{"formula": "decomposition of adsorbed SiH2N(CH3)2 to adsorbed N(CH3)2 and adsorbed SiH2 on the Mo(111) surface", "xc": "rev-vdW-DF2", "remark": "not checked against measurements", "reaction energy at infinite separation of the adsorbed species [eV]": -0.06}
{"formula": "reaction CH3CHC(O)CHC* + O* → CH2CHC(O)CHC* + OH* on the Ru(0001) surface", "xc": "r2SCAN+rVV10//rev-vdW-DF2", "remark": "not checked against measurements", "reaction energy at infinite separation of the adsorbed species [eV]": 0.27}